Relaxed structures from a DFT study of these cases:
- W on Zn's site with added H near the interface of amorphous Al2O3 on amorphous InGaZn4O7
- W on Zn's site near the interface of amorphous Al2O3 on amorphous InGaZn4O7

They can include metastable forms and reference structures, such as a clean host or a free molecule. Learned potentials proposed many of the starting structures, and made any amorphous part.

A periodic cell (Al52Ga11In11O155WZn43, charge +4), relaxed in r2SCAN:
273
Lattice="11 0 0 0 11 0 0 0 25.5228" pbc="T T T"
O 2.18 0.334 0.011
Al 3.618 1.374 0.036
Zn 3.596 4.376 0.059
Zn 0.55 1.329 0.214
O 5.539 3.895 0.185
O 8.573 7.767 0.221
Zn 2.311 6.923 0.308
Al 10.717 4.591 0.421
Zn 5.085 8.648 0.424
Ga 6.635 0.502 0.536
Zn 10.53 7.888 0.454
O 7.012 9.736 0.635
In 7.56 5.833 0.673
O 3.194 8.82 0.792
Zn 8.6 2.322 1.396
O 2.997 5.589 1.446
O 6.014 7.21 1.468
O 3.929 1.918 1.692
O 10.391 1.557 1.835
O 7.737 3.985 2.046
O 6.863 1.372 2.137
O 0.84 7.591 2.095
O 10.849 4.479 2.21
In 7.715 8.447 2.183
In 5.69 3.203 2.281
Zn 4.464 6.501 2.383
Zn 1.378 5.711 2.581
O 8.692 6.587 2.611
Zn 2.319 8.868 2.602
Zn 10.576 10.871 2.739
Ga 3.008 0.952 2.971
O 1.608 10.684 2.956
O 9.483 9.308 3.091
Zn 0.316 2.746 3.182
O 4.858 4.876 3.354
Zn 10.438 7.608 3.46
In 8.932 4.762 3.599
O 3.766 7.89 3.606
Zn 6.292 0.625 3.844
O 2.132 2.378 3.84
O 6.936 9.557 3.767
O 4.357 10.969 3.758
O 5.446 2.487 4.383
Zn 5.153 9.027 4.369
O 1.917 5.455 4.458
O 10.165 3.354 4.737
In 3.406 3.826 4.665
Ga 8.617 10.003 4.735
O 10.23 0.166 4.754
O 0.983 8.415 4.783
Zn 5.733 5.748 4.852
Zn 1.047 10.389 4.926
O 9.906 6.384 5.084
Zn 2.643 7.25 5.076
O 7.556 4.894 5.25
O 7.617 0.474 5.399
Zn 4.163 0.545 5.61
O 6.452 7.325 5.651
In 0.349 4.81 5.75
Zn 9.36 1.59 5.868
Ga 8.159 6.638 5.931
O 4.628 4.654 6.103
O 2.336 0.127 6.154
In 6.387 3.203 6.192
O 8.94 8.786 6.197
O 4.88 9.718 6.169
In 10.898 7.97 6.488
O 1.832 3.534 6.578
Zn 1.463 1.648 6.821
Zn 6.419 10.88 6.837
O 3.274 7.586 6.86
O 5.2 1.489 6.984
O 8.163 2.461 7.247
Zn 5.323 8.082 7.182
Zn 2.896 9.528 7.317
O 10.695 1.262 7.429
O 0.529 6.162 7.408
O 8.628 6.64 7.751
O 0.926 9.114 7.84
Zn 4.535 5.054 7.984
O 6.199 4.045 8.217
Zn 2.2 6.842 8.264
O 6.597 9.65 8.292
In 8.402 8.752 8.36
Zn 4.085 1.153 8.55
Zn 9.734 2.595 8.469
Ga 1.764 3.777 8.453
Zn 0.189 10.748 8.505
O 5.479 6.725 8.603
Zn 7.133 5.657 8.789
O 2.413 2.104 8.91
Zn 6.925 2.39 8.871
Zn 10.136 5.646 8.87
O 3.78 10.252 8.916
O 0.018 3.913 8.979
O 2.925 5.028 9.116
O 9.485 10.177 9.503
O 5.613 1.3 9.829
O 2.539 7.552 10.022
Zn 5.687 10.125 10.007
O 8.626 2.146 10.108
O 8.479 5.135 10.081
Zn 4.694 7.218 10.242
O 7.919 7.747 10.154
O 1.103 10.962 10.241
O 10.529 6.764 10.497
Ga 8.546 0.358 10.667
In 2.781 9.622 10.677
In 2.019 1.714 10.984
Zn 10.748 9.841 11.139
Zn 3.257 4.881 11.161
Ga 1.192 7.104 11.196
O 4.73 8.862 11.242
O 6.485 3.616 11.339
Ga 8.331 3.655 11.312
O 7.106 10.521 11.319
Ga 5.293 2.209 11.372
W 8.733 6.829 11.444
O 3.638 3.041 11.578
O 3.354 0.299 11.826
O 4.6 6.074 11.852
O 1.07 8.752 11.986
O 0.535 2.653 12.143
O 9.662 0.086 12.161
O 1.713 5.669 12.242
O 9.348 5.054 12.35
O 7.255 6.436 12.337
O 9.321 8.201 12.548
Zn 5.981 5.013 12.608
Zn 0.2 4.531 12.656
O 8.499 2.488 12.931
Zn 4.881 7.823 12.932
Zn 7.592 9.692 12.938
Ga 10.164 1.651 12.974
O 5.562 1.427 13.112
Al 4.013 0.472 13.415
Zn 0.012 8.516 13.715
O 3.17 7.61 13.874
Zn 4.3 3.142 14.023
O 6.44 8.484 13.986
Ga 7.082 2.098 14.093
Al 2.228 6.135 14.091
O 6.227 3.832 14.192
O 3.122 1.612 14.318
Zn 1.554 2.65 14.281
O 2.863 4.451 14.288
Zn 8.899 5.083 14.309
O 0.516 6.78 14.363
O 4.252 10.037 14.41
O 0.078 1.355 14.476
O 10.529 4.077 14.491
O 1.265 9.704 14.742
O 7.219 10.796 14.668
Al 2.885 8.974 14.95
O 7.391 5.941 15.063
Al 7.458 7.67 15.25
Al 5.779 9.861 15.333
Al 0.41 0.04 15.549
O 9.111 8.085 15.601
O 7.822 1.956 15.842
Al 6.144 4.753 15.824
Al 8.199 0.254 16.071
O 4.662 3.217 16.09
O 4.688 5.746 16.058
O 2.153 6.074 16.081
Al 0.509 6.765 16.137
O 9.779 10.528 16.054
Al 10.9 3.95 16.181
Al 3.2 4.446 16.168
O 1.592 3.335 16.257
O 6.402 8.569 16.452
O 3.247 8.507 16.601
O 5.371 0.126 16.707
O 10.354 5.589 16.751
O 1.044 0.591 17.002
O 7.488 4.337 17.008
Al 9.785 8.979 16.958
Al 4.88 1.836 17.133
O 0.43 8.28 17.064
O 9.884 3.089 17.255
Al 3.635 6.543 17.402
Al 1.702 2.051 17.517
Al 8.022 2.684 17.529
Al 8.772 5.435 17.619
O 7.757 10.971 17.774
O 3.27 4.748 17.949
O 7.968 6.925 17.942
Al 2.013 8.723 17.87
O 3.348 1.587 17.974
Al 6.451 7.722 18.017
O 6.233 2.394 18.216
Al 6.105 10.609 18.278
O 5.127 6.689 18.511
O 2.495 7.228 18.628
O 9.522 9.451 18.663
O 1.151 2.989 18.897
O 2.249 10.086 18.915
O 8.869 1.924 19.018
Al 10.276 3.105 19.113
O 5.948 9.04 19.083
O 9.189 4.635 19.189
Al 8.999 0.16 19.278
Al 3.299 0.457 19.354
O 5.07 0.344 19.535
Al 2.596 4.237 19.481
Al 5.767 3.122 19.763
Al 9.937 8.453 20.037
O 3.979 3.129 20.12
O 6.519 4.759 20.076
O 1.176 5.296 20.069
Al 5.218 5.985 20.128
O 0.679 8.369 20.15
O 10.656 0.264 20.288
Al 2.03 6.983 20.335
Al 8.214 5.438 20.409
O 8.98 7.059 20.409
Al 1.15 10.132 20.464
O 3.602 5.604 20.648
Al 5.003 8.711 20.616
O 7.738 10.875 20.561
O 2.354 0.497 20.841
O 10.585 3.041 20.937
O 3.277 8.385 20.991
Al 6.131 0.459 21.113
O 5.965 2.209 21.248
O 5.861 7.238 21.198
Al 0.662 4.341 21.441
O 9.499 9.162 21.627
Al 10.765 1.441 21.697
O 5.295 10.002 21.725
Al 4.226 2.707 21.899
O 2.273 3.748 22.073
O 1.84 6.635 22.145
O 8.508 5.527 22.154
Al 8.989 7.34 22.211
Al 8.435 10.496 22.221
O 0.933 10.072 22.384
O 9.242 1.149 22.531
Al 3.317 5.376 22.546
Al 2.337 0.357 22.624
O 3.98 1.161 22.756
O 4.748 4.155 22.84
Al 2.944 8.107 22.763
O 6.833 0.365 22.966
O 1.05 1.646 22.992
O 10.889 4.728 23.018
Al 5.957 7.272 23.138
O 7.618 7.947 23.06
O 4.204 6.891 23.171
O 10.434 7.478 23.258
Al 10.624 9.301 23.412
Al 5.033 10.555 23.445
O 7.604 3.404 23.45
Al 9.064 4.53 23.452
O 3.235 9.873 23.52
Al 7.911 1.677 23.567
Al 0.829 6.36 23.672
Al 1.632 3.306 23.812
O 8.965 9.953 23.892
Al 6.072 4.242 24.026
O 2.311 5.128 24.117
O 5.753 8.903 24.148
O 6.522 5.916 24.246
O 1.908 7.889 24.227
Al 7.713 8.904 24.605
O 3.048 2.752 24.724
Al 2.108 9.58 25.047
O 5.046 0.424 25.106
O 0.283 9.548 25.125
O 0.439 3.178 25.192
O 9.11 4.727 25.209
O 8.013 1.449 25.284
O 0.361 6.146 25.444

A periodic cell (Al52Ga11In11O155WZn43, charge +3, net moment 1 μB), relaxed in r2SCAN:
273
Lattice="11 0 0 0 11 0 0 0 25.5228" pbc="T T T"
Al 3.605 1.374 0.042
Zn 3.581 4.379 0.059
Zn 0.54 1.328 0.216
O 5.522 3.884 0.178
O 8.565 7.763 0.207
Al 10.707 4.583 0.412
Zn 2.266 6.945 0.351
Zn 5.078 8.64 0.429
Ga 6.626 0.497 0.536
Zn 10.514 7.885 0.466
O 7.005 9.732 0.629
In 7.558 5.823 0.681
O 3.189 8.831 0.789
Zn 8.591 2.315 1.407
O 2.991 5.589 1.441
O 6.006 7.206 1.46
O 3.893 1.924 1.699
O 10.384 1.55 1.824
O 7.726 3.978 2.046
O 6.846 1.37 2.132
O 0.852 7.583 2.082
O 10.851 4.465 2.197
In 7.714 8.437 2.178
In 5.679 3.201 2.285
Zn 4.462 6.495 2.388
Zn 1.374 5.691 2.594
O 8.685 6.57 2.579
Zn 2.335 8.863 2.613
Zn 10.583 10.863 2.729
O 1.61 10.673 2.937
Ga 3.004 0.945 2.994
O 9.492 9.295 3.066
Zn 0.304 2.74 3.183
O 4.857 4.873 3.356
Zn 10.454 7.606 3.469
In 8.923 4.761 3.608
O 3.776 7.888 3.609
Zn 6.292 0.619 3.844
O 6.942 9.562 3.752
O 4.363 10.958 3.751
O 2.107 2.344 3.904
O 5.431 2.481 4.39
Zn 5.173 9.011 4.388
O 1.925 5.448 4.46
O 10.244 0.153 4.745
O 10.162 3.339 4.739
In 3.412 3.825 4.677
Ga 8.626 9.998 4.717
O 0.992 8.393 4.779
Zn 5.732 5.754 4.858
Zn 1.06 10.353 4.909
O 9.904 6.385 5.06
Zn 2.656 7.236 5.084
O 7.551 4.91 5.257
O 7.63 0.473 5.387
Zn 4.187 0.562 5.607
O 6.441 7.348 5.63
Zn 9.349 1.599 5.842
In 0.338 4.83 5.759
Ga 8.164 6.68 5.921
O 2.349 0.139 6.116
O 4.639 4.659 6.114
In 6.394 3.214 6.197
O 8.933 8.765 6.163
O 4.891 9.733 6.176
Zn 1.391 1.7 6.516
In 10.911 8.002 6.509
O 1.849 3.555 6.585
Zn 6.441 10.885 6.843
O 3.293 7.592 6.861
O 5.224 1.494 6.995
Zn 5.34 8.087 7.188
O 8.166 2.454 7.25
Zn 2.92 9.546 7.305
O 10.732 1.31 7.381
O 0.53 6.189 7.42
O 8.623 6.643 7.747
O 0.962 9.172 7.825
Zn 4.54 5.046 7.999
O 6.205 4.04 8.235
Zn 2.224 6.826 8.256
O 6.625 9.649 8.294
Zn 9.749 2.618 8.442
In 8.446 8.771 8.36
Zn 4.09 1.164 8.544
Ga 1.772 3.735 8.463
Zn 0.249 10.823 8.482
O 5.488 6.723 8.604
Zn 7.149 5.657 8.765
Zn 6.936 2.376 8.867
Zn 10.149 5.654 8.866
O 3.815 10.258 8.91
O 2.507 2.159 9.032
O 0.033 3.915 9.01
O 2.922 5.026 9.124
O 9.525 10.221 9.492
O 5.629 1.296 9.842
O 2.559 7.568 10.012
Zn 5.718 10.13 10.004
O 8.654 2.161 10.109
O 8.487 5.163 10.082
O 1.142 -0.001 10.238
Zn 4.702 7.234 10.232
O 7.941 7.783 10.17
O 10.541 6.773 10.51
Ga 8.575 0.373 10.672
In 2.806 9.646 10.659
In 2.057 1.736 11.037
Zn 3.266 4.88 11.142
Zn 10.783 9.871 11.099
Ga 1.214 7.114 11.181
O 4.747 8.873 11.245
O 6.513 3.61 11.346
Ga 8.357 3.67 11.297
O 7.141 10.523 11.325
Ga 5.33 2.196 11.387
W 8.749 6.846 11.445
O 3.705 3.072 11.709
O 4.602 6.083 11.844
O 3.38 0.305 11.851
O 1.088 8.769 11.964
O 9.706 0.105 12.158
O 0.585 2.666 12.216
O 1.724 5.685 12.246
O 9.36 5.057 12.349
O 7.272 6.439 12.341
Zn 5.992 5.023 12.579
O 9.329 8.204 12.578
Zn 0.208 4.553 12.667
O 8.515 2.504 12.941
Zn 4.869 7.818 12.924
Zn 7.585 9.671 12.941
Ga 10.175 1.663 12.992
O 5.601 1.401 13.125
Al 4.039 0.477 13.44
Zn 0.05 8.533 13.673
Zn 4.268 3.179 13.931
O 3.164 7.613 13.882
O 6.424 8.457 13.989
Ga 7.085 2.137 14.085
Al 2.217 6.144 14.096
O 6.205 3.843 14.175
O 3.148 1.617 14.346
Zn 1.561 2.636 14.282
O 2.841 4.461 14.303
Zn 8.882 5.079 14.296
O 0.508 6.799 14.366
O 4.255 10.032 14.424
O 0.067 1.364 14.51
O 10.521 4.095 14.499
O 1.271 9.714 14.742
O 7.229 10.729 14.688
Al 2.885 8.976 14.957
O 7.379 5.923 15.079
Al 7.436 7.651 15.253
Al 5.778 9.835 15.343
Al 0.407 0.036 15.559
O 9.074 8.045 15.679
O 7.809 1.936 15.831
Al 6.114 4.732 15.824
Al 8.194 0.235 16.064
O 4.671 3.226 16.084
O 4.671 5.747 16.065
O 2.133 6.077 16.09
Al 0.487 6.769 16.139
O 9.778 10.514 16.051
Al 10.894 3.95 16.184
Al 3.194 4.439 16.165
O 1.584 3.327 16.26
O 6.38 8.534 16.462
O 3.239 8.506 16.608
O 5.366 0.113 16.71
O 10.342 5.586 16.766
O 1.034 0.579 17.02
O 7.473 4.312 16.999
Al 9.784 8.982 16.97
Al 4.874 1.83 17.111
O 0.426 8.286 17.067
O 9.875 3.08 17.251
Al 3.609 6.538 17.402
Al 1.695 2.046 17.518
Al 8.014 2.666 17.521
Al 8.751 5.415 17.615
O 7.755 10.961 17.772
Al 2.006 8.723 17.875
O 3.345 1.583 17.964
O 3.253 4.739 17.95
O 7.91 6.857 18.034
Al 6.422 7.704 18.029
O 6.224 2.374 18.21
Al 6.101 10.609 18.283
O 5.085 6.695 18.524
O 2.471 7.222 18.628
O 9.514 9.445 18.673
O 1.142 2.981 18.899
O 2.251 10.084 18.92
O 8.862 1.913 19.013
Al 10.264 3.098 19.112
O 5.941 9.039 19.085
O 9.176 4.618 19.187
Al 8.991 0.153 19.281
Al 3.296 0.46 19.354
O 5.063 0.34 19.541
Al 2.583 4.23 19.485
Al 5.757 3.112 19.753
Al 9.942 8.457 20.048
O 3.969 3.117 20.116
O 6.5 4.751 20.063
O 1.161 5.293 20.067
Al 5.201 5.974 20.128
O 0.681 8.376 20.155
O 10.652 0.261 20.287
Al 2.02 6.978 20.337
Al 8.195 5.457 20.38
O 9.012 7.052 20.417
Al 1.15 10.135 20.468
O 3.586 5.593 20.648
Al 4.999 8.702 20.616
O 7.73 10.872 20.562
O 2.35 0.497 20.842
O 10.574 3.033 20.934
O 3.274 8.375 20.991
Al 6.122 0.454 21.118
O 5.96 2.205 21.242
O 5.858 7.227 21.192
Al 0.643 4.34 21.439
O 9.493 9.167 21.63
Al 10.758 1.437 21.697
O 5.293 9.992 21.727
Al 4.225 2.699 21.895
O 2.257 3.745 22.062
O 8.475 5.526 22.138
O 1.832 6.634 22.143
Al 8.984 7.332 22.212
Al 8.426 10.494 22.225
O 0.925 10.074 22.385
O 9.234 1.146 22.531
Al 3.303 5.367 22.544
Al 2.331 0.354 22.629
O 3.979 1.153 22.749
O 4.739 4.149 22.832
Al 2.941 8.097 22.765
O 6.824 0.363 22.965
O 1.045 1.644 22.984
O 10.864 4.739 23.003
Al 5.953 7.262 23.137
O 7.61 7.949 23.052
O 4.2 6.878 23.163
O 10.428 7.477 23.253
O 7.589 3.399 23.443
Al 9.041 4.535 23.439
Al 10.615 9.298 23.414
Al 5.024 10.546 23.448
O 3.23 9.864 23.512
Al 7.904 1.675 23.57
Al 0.822 6.356 23.674
Al 1.63 3.299 23.808
O 8.956 9.952 23.893
Al 6.059 4.237 24.026
O 2.295 5.117 24.107
O 5.742 8.895 24.145
O 6.519 5.908 24.241
O 1.908 7.879 24.231
Al 7.704 8.9 24.603
O 3.048 2.75 24.715
Al 2.1 9.576 25.042
O 5.032 0.421 25.107
O 0.276 9.538 25.122
O 0.431 3.175 25.176
O 9.1 4.72 25.196
O 8.004 1.447 25.285
O 0.345 6.143 25.438
O 2.167 0.336 25.498

A periodic cell (Al52Ga11In11O155WZn43, charge +4), relaxed in HSE06:
273
Lattice="11 0 0 0 11 0 0 0 25.5228" pbc="T T T"
Al 3.609 1.366 0.026
Zn 0.534 1.336 0.145
Zn 3.589 4.362 0.057
O 5.527 3.892 0.178
Zn 2.318 6.893 0.233
O 8.562 7.781 0.22
Al 10.687 4.606 0.349
Zn 10.528 7.901 0.423
Zn 5.084 8.647 0.414
Ga 6.637 0.506 0.512
O 7.004 9.742 0.629
In 7.57 5.852 0.657
O 3.184 8.807 0.755
Zn 8.607 2.32 1.375
O 3.002 5.602 1.421
O 6.02 7.212 1.457
O 3.914 1.916 1.683
O 10.407 1.557 1.804
O 7.751 3.99 2.028
O 6.859 1.379 2.112
O 10.844 4.482 2.141
O 0.815 7.59 2.086
In 7.711 8.451 2.169
In 5.709 3.206 2.262
Zn 4.464 6.505 2.368
Zn 1.366 5.716 2.53
O 8.676 6.588 2.601
Zn 2.31 8.851 2.551
Zn 10.582 10.881 2.727
O 1.625 10.678 2.943
Ga 3.014 0.952 2.971
Zn 0.325 2.775 3.133
O 9.474 9.316 3.082
O 4.873 4.876 3.331
Zn 10.422 7.615 3.45
In 8.939 4.768 3.576
O 3.766 7.901 3.584
Zn 6.305 0.639 3.826
O 6.939 9.543 3.756
O 4.372 10.994 3.763
O 2.139 2.372 3.868
Zn 5.138 9.058 4.34
O 5.474 2.507 4.367
O 1.932 5.446 4.418
In 3.433 3.844 4.625
O 10.244 0.163 4.737
O 10.207 3.399 4.702
Ga 8.623 9.986 4.723
Zn 5.767 5.718 4.846
O 0.978 8.39 4.781
Zn 1.06 10.345 4.892
O 9.902 6.387 5.074
Zn 2.648 7.25 5.052
O 7.58 4.864 5.241
O 7.623 0.452 5.38
Zn 4.157 0.533 5.622
O 6.486 7.295 5.65
In 0.376 4.84 5.723
Zn 9.331 1.546 5.87
Ga 8.176 6.598 5.935
O 2.322 0.135 6.128
O 4.637 4.636 6.089
In 6.387 3.189 6.192
O 8.974 8.815 6.212
O 4.885 9.709 6.16
Zn 1.365 1.703 6.504
In 10.905 7.984 6.487
O 1.84 3.547 6.568
O 3.288 7.578 6.84
Zn 6.418 10.871 6.827
O 5.204 1.483 6.979
Zn 5.342 8.056 7.148
O 8.149 2.432 7.238
Zn 2.905 9.524 7.313
O 10.727 1.281 7.382
O 0.543 6.181 7.369
O 8.646 6.647 7.745
O 0.94 9.135 7.812
Zn 4.553 5.051 7.978
O 6.223 4.052 8.202
Zn 2.222 6.819 8.243
O 6.635 9.647 8.28
Zn 9.736 2.577 8.445
Ga 1.776 3.725 8.446
In 8.436 8.768 8.357
Zn 0.261 10.794 8.482
Zn 4.084 1.165 8.553
O 5.501 6.723 8.603
Zn 10.163 5.641 8.846
Zn 7.158 5.663 8.791
Zn 6.93 2.404 8.888
O 0.021 3.903 8.909
O 3.81 10.251 8.907
O 2.502 2.164 9.052
O 2.924 5.013 9.102
O 9.527 10.209 9.472
O 5.618 1.31 9.842
O 2.578 7.558 9.996
Zn 5.707 10.132 9.973
O 8.644 2.139 10.104
O 8.505 5.134 10.082
Zn 4.696 7.231 10.229
O 8.059 7.785 10.167
O 1.177 10.983 10.226
O 10.597 6.701 10.477
Ga 8.597 0.35 10.672
In 2.828 9.637 10.668
In 2.075 1.714 11.054
Zn 10.81 9.868 11.088
Zn 3.268 4.865 11.157
Ga 1.242 7.09 11.169
O 4.757 8.87 11.25
Ga 8.372 3.651 11.305
O 7.135 10.528 11.293
Ga 5.337 2.18 11.407
O 6.529 3.586 11.353
W 8.81 6.807 11.443
O 3.714 3.057 11.712
O 4.61 6.07 11.829
O 3.4 0.295 11.865
O 1.132 8.758 11.922
O 9.742 0.108 12.12
O 0.58 2.648 12.174
O 9.382 5.02 12.35
O 1.733 5.686 12.269
O 7.314 6.44 12.308
Zn 6.029 5.038 12.552
O 9.479 8.05 12.579
Zn 0.235 4.523 12.679
O 8.525 2.483 12.936
Zn 4.815 7.779 12.931
Ga 10.191 1.65 12.977
Zn 7.254 9.765 12.966
O 5.635 1.376 13.136
Al 4.053 0.473 13.461
Zn 0.154 8.519 13.647
O 3.134 7.611 13.91
Zn 4.253 3.191 13.953
O 6.362 8.4 14.012
Ga 7.088 2.2 14.087
O 6.173 3.861 14.167
Al 2.201 6.136 14.151
O 3.157 1.625 14.33
O 2.831 4.462 14.34
Zn 8.943 5.134 14.32
Zn 1.558 2.623 14.354
O 0.505 6.803 14.423
O 0.072 1.353 14.493
O 10.564 4.11 14.525
O 4.246 10.035 14.461
O 1.28 9.731 14.736
O 7.159 10.63 14.771
Al 2.874 8.979 14.982
O 7.388 5.915 15.09
Al 7.394 7.642 15.275
Al 5.708 9.799 15.469
Al 0.396 0.035 15.556
O 7.797 1.902 15.811
Al 6.107 4.724 15.833
O 8.975 7.979 15.898
O 9.764 10.489 16.009
Al 8.173 0.202 16.066
O 4.677 3.211 16.101
O 4.668 5.731 16.103
O 2.132 6.074 16.126
Al 10.905 3.968 16.217
Al 3.203 4.428 16.203
Al 0.494 6.781 16.195
O 1.586 3.325 16.294
O 6.342 8.451 16.518
O 3.237 8.524 16.626
O 5.346 0.086 16.782
O 10.329 5.601 16.791
O 1.013 0.589 17.015
O 7.477 4.283 16.97
Al 9.799 9.015 17.006
Al 4.873 1.822 17.144
O 0.437 8.322 17.073
O 9.862 3.097 17.252
Al 3.586 6.528 17.432
Al 1.68 2.039 17.549
Al 8.019 2.646 17.517
Al 8.74 5.372 17.633
O 7.767 10.957 17.777
Al 2.013 8.747 17.901
O 3.337 1.589 17.981
O 3.249 4.731 17.982
Al 6.399 7.668 18.103
O 6.23 2.362 18.224
Al 6.13 10.622 18.341
O 7.772 6.641 18.363
O 5.01 6.738 18.573
O 2.429 7.223 18.625
O 9.529 9.469 18.697
O 1.125 2.981 18.916
O 2.271 10.116 18.929
O 8.872 1.907 19.002
Al 10.248 3.109 19.136
O 5.975 9.045 19.121
O 9.171 4.604 19.199
Al 9.005 0.166 19.303
Al 3.314 0.481 19.376
Al 2.567 4.223 19.515
O 5.073 0.35 19.57
Al 5.754 3.119 19.761
O 6.45 4.751 20.047
O 3.959 3.107 20.141
O 1.15 5.302 20.063
Al 5.168 5.965 20.147
Al 9.998 8.525 20.087
Al 8.137 5.612 20.228
O 0.725 8.426 20.164
O 10.666 0.275 20.297
Al 2.017 6.979 20.337
O 9.15 7.088 20.432
Al 1.177 10.17 20.478
Al 5.011 8.699 20.628
O 7.733 10.889 20.569
O 3.56 5.587 20.666
O 2.367 0.518 20.858
O 10.572 3.035 20.951
O 3.292 8.37 20.985
Al 6.128 0.461 21.138
O 5.865 7.218 21.193
O 5.963 2.212 21.252
Al 0.603 4.374 21.436
Al 10.768 1.446 21.709
O 9.511 9.216 21.657
O 5.305 9.992 21.736
Al 4.258 2.692 21.904
O 2.208 3.779 22.073
O 8.391 5.575 22.053
O 1.821 6.648 22.137
Al 8.982 7.341 22.198
Al 8.424 10.52 22.241
O 0.934 10.103 22.392
O 9.24 1.161 22.538
Al 3.278 5.37 22.545
Al 2.339 0.364 22.639
Al 2.944 8.101 22.748
O 3.986 1.16 22.769
O 4.714 4.147 22.852
O 6.828 0.383 22.965
O 1.053 1.647 23
O 10.802 4.819 22.969
O 7.614 7.966 23.047
Al 5.96 7.266 23.125
O 4.198 6.883 23.163
O 10.407 7.509 23.262
O 7.572 3.426 23.427
Al 8.977 4.609 23.366
Al 10.605 9.326 23.398
Al 5.025 10.543 23.449
O 3.237 9.868 23.505
Al 7.903 1.708 23.55
Al 0.785 6.377 23.64
Al 1.635 3.304 23.796
O 8.947 9.974 23.908
Al 6.052 4.252 24.022
O 2.286 5.135 24.114
O 5.751 8.898 24.142
O 6.516 5.92 24.243
O 1.889 7.902 24.195
Al 7.704 8.909 24.598
O 3.027 2.748 24.731
Al 2.097 9.578 25.018
O 5.038 0.417 25.105
O 0.405 3.191 25.132
O 9.081 4.771 25.141
O 0.276 9.563 25.108
O 7.995 1.473 25.264
O 0.349 6.162 25.417
O 2.174 0.331 25.501
